First-principles data

BaGd₂PdO₅ [#127] by r2SCAN shifted to the HSE06 gap -> refractive index at 589 nm (across c) 2.21, refractive index at 589 nm (along c) 2.29
Tl2CdI2Cl2 [I4/mmm] by r2SCAN shifted to the HSE06 gap + SOC -> onset of direct absorption at 1 per μm 3.23 eV, theoretical onset above band gap 0.49 eV, onset of direct absorption at 10 per μm 3.82 eV, direct absorption at 589 nm 0.00 per μm, efficiency of an ideal solar cell 0.5 μm thick by direct absorption 2.4 %
Ba₃InSb₃ [#62] by r2SCAN+rVV10 -> mean Bader basin volume (Ba) 30.7 Å³, mean Bader basin volume (In) 27.1 Å³, mean Bader basin volume (Sb) 51.3 Å³
Hf₂RhIr [#63] by r2SCAN -> interband ε2 (0.5 eV) 40, interband ε2 (0.75 eV) 36, interband ε2 (1 eV) 37, interband ε2 (1.25 eV) 30, interband ε2 (1.5 eV) 26, interband ε2 (2 eV) 19
BaCo₁₀As₆ [#62] by r2SCAN -> electrons per atom (filled shells, As 4p) 3.9, band centre from the Fermi level (filled shells, As 4p) -4.60 eV
Rb₂GeTeO₆ [#146] by r2SCAN -> nearest neighbours (Ge–O) 1.92 Å, nearest neighbours (Te–O) 1.95 Å, nearest neighbours (Rb–O) 2.65 Å
Ca4Ta2O9 [P63/m] by r2SCAN -> cohesive energy with spin-orbit coupling 6.57 eV/atom
BaSc2Bi2 [I4/mmm] by r2SCAN+rVV10 -> resistivity times mean free path along worst axis 35.8 ×10⁻¹⁶ Ω m², spin polarisation of current 83 %
La2RhPd3In2 [P3m1] by r2SCAN -> wavelength (dip in reflectance) 540 nm, reflectance (dip in reflectance) 43 %
TbYH₂I₄ [#187] by HSE06 (remark: 4f levels left out) -> theoretical least direct gap 3.93 eV, theoretical band gap with spin-orbit coupling 3.47 eV, theoretical least direct gap with spin-orbit coupling 3.80 eV
PuReB₂ [#62] by r2SCAN -> density 14.8 g/cm³
CuAu3Al2 [Imma] by r2SCAN -> colour CIELAB (L*) 86, colour CIELAB (a*) -1, colour CIELAB (b*) 2, colour CIELAB (C*) 2